DFT results

Formula; Case; Functional; Remark; Stable charge state q at E_F = E_V (InP) [e]; Stable charge state for the Fermi level at the InP conduction band minimum [e]
In dangling bond (backed by two P and one O) with Si in place of the In near the interface of HfO2 on In-terminated InP(001); in the InP layer, 1.0 Å from its lower cation-terminated (001) boundary with HfO2 (interface 2); TASK; "one site in one model; shallow levels aren't counted"; 2; 0.00